First-principles data

PbTiO3 (perovskite), +2% biaxially strained (110) layer, P1 symmetry, pseudocubic setting with a ≤ b, single domain, fixed cell at 0 K by LDA (remark: the same calculation in r2SCAN+rVV10 missed its lab check; the cell is polar, so this may be a frozen ferroelectric's response; one mode may be slightly unstable; r2SCAN+rVV10 missed a lab check of how strain shifts anatase's soft mode) → electric-field-induced polarisation at 1 MV/cm along the softer of the two film-normal directions 13.11 μC cm⁻², volumetric energy storage density (ESD) at 1 MV/cm across the film thickness in the softer bias polarity 6.57 J/cm³